Within r2SCAN+rVV10, the orthorhombic perovskite-type SrHfO3(001)/La(111) interface (remark: this method failed a lab check: a work of adhesion's change between two substrates) is found to have a work of separation of 1.51 J/m², a work of adhesion (at most twice the metal's surface energy) of 1.51 J/m² and a contact angle of 39.7 degrees.
Within r2SCAN+rVV10, fcc Cu(110) grown on hexagonal MnAs(10-11), lattice match 3 is found to have a work of separation of 2.23 J/m², a shortest distance across of 2.36 Å and a contact potential of 0.816 eV.